First-principles data

Si, B at a substitutional site paired with S at a substitutional site (BSi–SSi), charge 0, spin 1/2, about C3v symmetry, nucleus: Si with 4 Si at 2.36 Å, 9.33 Å from the atom with the most spin, mean of 3 alike by hybrid DFT (HSE06) (remark: probably depends on the cell's size; rough, as it's sensitive to the k-mesh; the isotropic part lacks core polarization) -> isotropic ²⁹Si hyperfine coupling a -16.9 MHz, axial ²⁹Si hyperfine coupling b (A∥ = a + 2b) -0.15 MHz